DFT results

Compound	Space group	Case	Method	Remark	Migration barrier for diffusion along [010] (without zero-point energy) [eV]	Migration barrier for diffusion along [010] (with zero-point energy from r2SCAN) [eV]
Ni2Si	Pnma	He migration by the interstitial mechanism	r²SCAN+rVV10 on rescaled r²SCAN geometries	not checked against measurements; an unconverged hop may be higher	0.38	0.33